First-principles data

a free-standing (111) film of 6 cation layers cut from cubic (fluorite, Fm-3m) CeO2, 1×2 cell, bare, doped with 2 Y for Ce and 1 O vacancy per 102 Å² cell, dopants in the outermost cation layer
functional: LDA on r2SCAN+rVV10 geometries
remark: the same calculation in r2SCAN+rVV10 missed its lab check
segregation energy ΔE_seg (zero for Y at the film centre, negative = more stable): -0.156 eV per Y

unsupported 6-cation-layer Hf₀.₅Zr₀.₅O₂ (001) slab cleaved from the antipolar Pbca phase, indexing cell 10.0 × 5.2 × 5.1 Å, Hf–Zr alternating-plane order, bare faces, 2 Y-for-Hf and 1 O vacancy per 53 Å² cell, dopants in the surface cation layer
functional: r2SCAN+rVV10
remark: this method missed its lab check; includes a lasting rearrangement of the host; includes a rearrangement of a face with the dopants in the middle
segregation energy ΔE_seg (zero for Y at the film centre, negative = more stable): -0.718 eV per Y